Computed values

GGA-PBE run on surface of H–Si(NH)–NH–Si–Cl dimers subjected to a strain of +0.5% finished: E_strain + E_steric = 1.08 eV per dimer, ionisation energy = 4.53 eV
GGA-PBE run on sulfur-bridged dimer H3CO–Si(NH)(O)–S–Si–H on a surface strained by +0.8% finished: E_strain + E_steric = 1.01 eV per dimer, ionisation energy = 3.96 eV